At the AK13 level, a neutral Sc vacancy (V<sub>Sc</sub>) (site 2 of 3) in Sc<sub>6</sub>YN<sub>7</sub> in Immm, No. 71 (28-atom simulation cell) shows a calculated width of the largest electronic gap close to E<sub>F</sub> of 1.321 eV and a calculated energy gap between occupied and unoccupied states of 0.000 eV. At the optB88-vdW level, substitutional Ge on the Si site (Ge<sub>Si</sub>) in PtY<sub>2</sub>Si<sub>3</sub> in P6/mmm, No. 191 (1 out of 12) (remark: doubtful: it includes the strain energy of another functional's geometry) shows a ΔE<sub>sub</sub> of 0.35 eV.